Computed values

Formula & Symmetry & Method & Result \\
\hline
W4Cr5 & I4/mmm & DFT (r2SCAN) & field gradient Vzz (W) -6.20 ×10²¹ V/m²; field gradient's asymmetry (W) 0.09 \\
K₂Ca₂BiSb & No. 99 & r²SCAN+rVV10 & volume 39.2 Å³/atom \\